First-principles data

We ran PBE+D3(BJ) on Hf3SnSe3S5 in Cm and found that its calculated band-gap energy is 0.0 eV.